| crystal | space group | system | functional | calculated band gap [eV] |
|---|---|---|---|---|
| monoclinic Si4C3Ge | Cm, No. 8 | under +2.4% shear between [100] and [010] | PBEsol | 0.0 |